Computed values

Formula	Symmetry	Theory	Remark	Magnetic moment [Bohr magnetons per atom]
Pt₃CaP₂F₂	C2/m	r2SCAN	-	0.00
LiNO₃	P4₃32	r2SCAN	-	0.00
LaYMo2N6	Pbca	r2SCAN	-	0.00
Mg3Ru2In5	P4/mmm	r2SCAN	the magnetic order is undecided	0.10
Ir₃Cr₂Ti	Cmmm	r2SCAN	-	0.00
W₃SiN₆	P-3m1	r2SCAN	-	0.00
In₄ScN₅	Pnnm	r2SCAN	-	0.00
In₃As₅F₁₂	Cc	r2SCAN+rVV10	-	0.00
Ga₅NiSr₂Si	Pmma	r2SCAN	-	0.00
Nb₃GaN₆	P-3m1	r2SCAN	the magnetic order is undecided	0.02
Sn₂ZnAgTa₂TiGe	P4bm	r2SCAN	-	0.03
Mn₄YC₃	Pm	r2SCAN	the magnetic order is undecided	0.12
Ag₅PO₄	Pmn2₁	r2SCAN	-	0.00
Ag3Cl2F	I4/mmm	r2SCAN	-	0.00
AlMgSb	P3m1	r2SCAN+rVV10	-	0.00
Nb₂TiSrN₅	C2/m	r2SCAN	-	0.00
3R-FeAgO₂	-	r2SCAN+U	-	0.00
Sn₈LiCs₇	Pa-3	r2SCAN	-	0.00
SnCrF₇	P2₁	r2SCAN+U+rVV10	the magnetic order is undecided	0.33
TiNb2O5	P-1	r2SCAN+U	-	0.00
CaV2P2	I4/mmm	r2SCAN	the magnetic order is undecided	0.00
Sn₂Cr₅S₆	P-3m1	r2SCAN	-	0.20
RuZnY₂O₆	P2₁/m	r2SCAN	the magnetic order is undecided	0.20
UMn₂ZnO₆	R3	r2SCAN+U+rVV10	-	0.00